compound; space group; method; density of states within about 0.2 eV of the Fermi level [states/eV per atom]
ordered W0.875Mo0.125; P-4m2, tetragonal; DFT (PBEsol); 0.330
MAX-phase Nb2CGa; -; BLYP; 0.480